| formula | symmetry | system | method | remark | Epl of the lowest plasmon mode (best-conducting or average polarization) [eV] |
|---|---|---|---|---|---|
| Nd14Bi6O15 | Immm | - | r²SCAN, for the best-conducting or the mean polarisation | - | 2.03 |
| InTa2Nb6S24 (indium tantalum niobium sulfide) | C2/m | - | r²SCAN, for the best-conducting or the mean polarisation | above a zero of ε1 at 2.75 eV that is too damped to count | 21.03 |
| intermetallic LaPtAl3 | I4mm | - | r²SCAN, for the best-conducting or the mean polarisation | above a zero of ε1 at 1.28 eV that is too damped to count | 13.47 |
| Ti2GaO (titanium gallium oxide) | P63/mmc | - | r²SCAN, for the best-conducting or the mean polarisation | above a zero of ε1 at 0.46 eV that is too damped to count | 15.24 |
| AgPd2Al5O10H2 | R-3m | - | r²SCAN, for the best-conducting or the mean polarisation | above a zero of ε1 at 1.54 eV that is too damped to count | 23.25 |
| RaNbO3 (radium niobium oxide) | Pm-3m | - | r²SCAN, for the best-conducting or the mean polarisation | - | 2.09 |
| Li4CuZnSi2 | I-42d | - | r²SCAN, for the best-conducting or the mean polarisation | - | 1.74 |
| Zr3C2Cl2 | P-3m1 | wavelength: 555, thickness: 200 | PBEsol, for the best-conducting or the mean polarisation | above a zero of ε1 at 1.86 eV that is too damped to count | 20.28 |